First-principles data

[LC-ωPBE-D3(BJ)/SMD//B3LYP-D4 with no outer waters] aqueous conversion of [WO2(C2H4NO2)(C2H5NO2)(OH)] (distorted octahedral, singlet, ligand bound by 1 amine N and 2 carboxyl O, protonated at amine N) to [WO2(C2H4NO2)(C2H5NO2)(OH)(H2O)] (octahedral, singlet, ligand bound by 2 carboxyl O, protonated at amine N), balanced by liquid water; ligand, in any protonation state: glycinate (remark: not checked against measurements): standard Gibbs energy change at 25 °C = 43.0 kJ/mol
[LC-ωPBE-D3(BJ)/SMD//B3LYP-D4 with no outer waters] aqueous conversion of [TiO(H3SiO4)(OH)2]⁻ (tetrahedral, singlet, ligand bound by 1 O, protonated at O ×3) to [Ti(H3SiO4)(OH)4]⁻ (trigonal bipyramidal, singlet, ligand bound by 1 O, protonated at O ×3), balanced by liquid water; ligand, in any protonation state: silicate (remark: not checked against measurements): standard Gibbs energy change at 25 °C = 24.4 kJ/mol